DFT (LDA) run on Ge1 Mg1 O2 in P63mc finished: electron band mass = 0.56 m_e
DFT-r2SCAN run on Ag2ZnPbS4 (silver zinc lead sulfide) in I-4 (remark: without LO-TO splitting) finished: highest phonon wavenumber at q = 0 (without LO–TO splitting) = 296 cm⁻¹
DFT-r2SCAN run on Hf3Si4C7 in R3m, on the lattice of Ti3Si4C7 finished: lowest q = 0 optical phonon frequency ν_opt (minus sign if imaginary) = -53.21 cm⁻¹
DFT-r2SCAN run on Cd3 Hg1 S2 Te2 in P3m1 finished: formation enthalpy = -0.53 eV per atom
DFT (LDA) run on Zr2ZnAl3 in R-3m (remark: doubtful: it includes the strain energy of another functional's geometry) finished: formation enthalpy = -0.54 eV per atom
DFT-HSE06 run on Ge6 Pb1 Si1 in I-4 (remark: doubtful) finished: calculated bandgap energy = 0.21 eV
DFT-r2SCAN run on AcInSe2 (actinium indium selenide) in R-3m finished: lowest q = 0 optical phonon frequency ν_opt (minus sign if imaginary) = 36.08 cm⁻¹, mean high-frequency relative permittivity = 7.161, direction-averaged n(0) = 2.676
BLYP run on intermetallic TiAu5 in Cmmm, at 5 GPa finished: electronic density of states near the Fermi level (within about 0.2 eV) = 0.726 states/eV per atom, spin polarisation of the electronic states near the Fermi level = 28.00 %, maximum site-projected spin moment = 0.555 Bohr magnetons
HSE12s+SOC run on Cr3Si-type Mo3Si finished: electronic density of states near the Fermi level (within about 0.4 eV) = 0.404 states/eV per atom
HSE12 run on As4 B3 In1 in R3m, at 10 GPa finished: electronic density of states near the Fermi level (within about 0.2 eV) = 0.124 states/eV per atom
DFT-HSE06 run on intermetallic Mg3Er in Fm-3m finished: electronic density of states near the Fermi level (within about 0.2 eV) = 0.414 states/eV per atom, spin polarisation of the electronic states near the Fermi level = 10.00 %, maximum site-projected spin moment = 3.063 Bohr magnetons
DFT-HSE06 run on ordered Zr0.5Ti0.5Si in Pmn21 (remark: doubtful: it includes the strain energy of another functional's geometry) finished: formation enthalpy = -0.91 eV per atom
DFT-r2SCAN run on Ta2O5 in Cmmm, +3% shear strain between [001] and [100] finished: strain energy Es = 2.618 meV/atom, τ = 2.029 GPa
optB88-vdW run on intermetallic Au2Pd2In in C2/m, on the lattice of Au2Cu2In finished: calculated bandgap energy = 0.00 eV
DFT-r2SCAN run on Br4 I2 K2 Li1 Sc1 in I4/m, +1.5% biaxial strain in the (110) plane finished: cell length a = 7.364 Å, c lattice constant = 12.08 Å, crystallographic density Dx = 3.568 g cm⁻³, avg. NN distance rNN = 2.892 Å, shortest Li nearest-neighbour distance = 2.681 Å, distance from lithium to the furthest atom in its first coordination sphere = 3.097 Å
optPBE-vdW run on Al1 As2 Ga3 Sb2 in P3m1, -3% biaxial strain in the (11-20) plane, other dimensions held finished: lowest q = 0 optical phonon frequency ν_opt (minus sign if imaginary) = 29.16 cm⁻¹